First-principles data

Q: What does PBEsol give for CdGa<sub>3</sub> [Cmmm] (+2% [010] uniaxial strain)?
A: The atomic volume is 19 Å3/atom.

Task: estimate the SevenNet-0 (machine-learned potential) result for In3AlNP3 [Amm2].
Answer: atomic volume 22 Å3/atom